First-principles data

AlInB4N6 in Cm by PBE+D3(BJ) (remark: doubtful: it includes the strain energy of another functional's geometry) -> E_f -0.66 eV atom⁻¹